| compound | case | method | remark | result |
|---|---|---|---|---|
| amorphous SiCN:H with a hydrogen content of 21 at.% (simulation cell Si46N32C26H28) | one Ne atom | PBE0-D3(BJ) on r²SCAN+rVV10 geometries | not checked against measurements; the glass is a bond-switching model; in some cells the top is approximate, as no saddle converged, or counted from a lower form of the glass | activation energy for diffusion, from the most stable site to the top of the easiest path through the glass (median of 5 cells) 1.05 eV |
| amorphous Ga2O3 network | one H2O molecule | PBE0-D3(BJ) on r²SCAN+rVV10 geometries | not checked against measurements; a learned potential made the glass; for the intact gas, which may also react with the glass; may be too low, as a cell with no path isn't counted; in some cells the gas reacts beyond the saddle, or one of the path's saddles is unconfirmed, so the barrier may be too low, or a lower site may be missing | barrier to diffusion (highest point of the easiest path through the glass, relative to the lowest site, median from one cell) 2.69 eV |
| amorphous InGaZnO4 network | one H2 molecule, at the limiting constriction of one cell, ringed by 2 Ga, 1 In, 2 Zn and 5 O atoms, centre 1.55 Å from the nearest atom of the unperturbed matrix, nearest contact H–O at 1.86 Å | r²SCAN on r²SCAN+rVV10 geometries | not checked against measurements; a learned potential made the glass; bonds of the glass change; for the intact gas, which may also react with the glass; the energy may include a settling of the glass | energy barrier for diffusion along the easiest path through the glass (highest point minus lowest-energy site) 1.43 eV |
| amorphous Si4O5N2 | one NO molecule, at one cell's bottleneck, in a ring of 8 Si, 3 N and 5 O atoms, centred 1.97 Å from the nearest atom of the undisturbed glass, closest contact O to O 2.41 Å | PBE0-D3(BJ) on r²SCAN+rVV10 geometries | not checked against measurements; a learned potential made the glass; the search can miss sites where the gas takes an electron or reacts; a structure isn't fully relaxed | energy barrier for diffusion along the easiest path through the glass (highest point minus lowest-energy site) 0.95 eV |
| amorphous SiBCN with 8% H (modelled as Si28B24N54C8H10) | one CH4 molecule, at one cell's bottleneck, in a ring of 8 Si, 3 B and 11 N atoms, centred 1.61 Å from the nearest atom of the undisturbed glass, closest contact H to H 1.89 Å | PBE0-D3(BJ) on r²SCAN+rVV10 geometries | not checked against measurements; the glass is a bond-switching model; for the intact gas, which may also react with the glass; counted from a lower form of the glass | energy barrier for diffusion along the easiest path through the glass (highest point minus lowest-energy site) 2.12 eV |
| amorphous Si2N2O network | one Kr atom, within a ring of 6 Si, 3 N and 3 O at a single cell's bottleneck, centred 1.46 Å from the nearest atom of the undeformed glass, tightest contact 2.24 Å between Kr and Si | r²SCAN+rVV10 | not checked against measurements; a learned potential made the glass; bonds of the glass change; counted from a lower form of the glass | energy barrier for diffusion along the easiest path through the glass (highest point minus lowest-energy site) 6.93 eV |
| a-BN with sp² hybridization | one Ne atom, at the migration bottleneck of one glass model, inside a ring with 9 B and 9 N members, centred 2.17 Å from the nearest atom before gas insertion, tightest contact 2.36 Å from guest Ne to host N | r²SCAN+rVV10 | not checked against measurements; the glass is a bond-switching model; counted from a lower form of the glass | energy barrier for diffusion along the easiest path through the glass (highest point minus lowest-energy site) 0.65 eV |
| hydrogenated a-Si containing 10 atomic percent hydrogen (represented by H12Si108) | one NH3 molecule, at the bottleneck of one cell, 12-membered Si ring, centered 2.25 Å from the nearest atom of the unperturbed glass, shortest contact H–H 1.79 Å | r²SCAN+rVV10 | not checked against measurements; a learned potential made the glass; bonds of the glass change; for the intact gas, which may also react with the glass; another electronic state may be lower; a lower path may be missing; counted from a lower form of the glass | energy barrier for diffusion along the easiest path through the glass (highest point minus lowest-energy site) 3.86 eV |
| hydrogenated amorphous silicon nitride (SiN:H) with 20% H (modelled as Si44N62H26) | one NO molecule, at one cell's bottleneck, in a ring of 9 Si and 9 N atoms, centred 1.69 Å from the nearest atom of the undisturbed glass, closest contact O to H 1.93 Å | rev-vdW-DF2 on r²SCAN+rVV10 geometries | not checked against measurements; the glass is a bond-switching model; the search can miss sites where the gas takes an electron or reacts; for the intact gas, which may also react with the glass; a lower site may be missing | energy barrier for diffusion along the easiest path through the glass (highest point minus lowest-energy site) 1.06 eV |
| organosilicate glass (SiCOH) with one methyl group to three Si (modelled as Si30C10O55H30) | one CO molecule, at one cell's bottleneck, centred 1.69 Å from the nearest atom of the undisturbed glass, closest contact O to H 2.41 Å | PBE0-D3(BJ) on r²SCAN+rVV10 geometries | not checked against measurements; the glass is a bond-switching model; a lower site may be missing | energy barrier for diffusion along the easiest path through the glass (highest point minus lowest-energy site) 0.77 eV |
| amorphous HfO2 network | one Ne atom | r²SCAN on r²SCAN+rVV10 geometries | not checked against measurements; a learned potential made the glass; in some cells the gas only turns or shifts at the saddle, or a lower path may be missing, or a structure isn't fully relaxed | activation energy for diffusion, from the most stable site to the top of the easiest path through the glass (median of 5 cells) 2.14 eV |